[r2SCAN] Ru4Os5Ga3Al3Si9 (P-1): volume = 14 Å³ per atom
[HSE06] Na2CuSbSe4 (I-42m): net moment = 0.0 μB per atom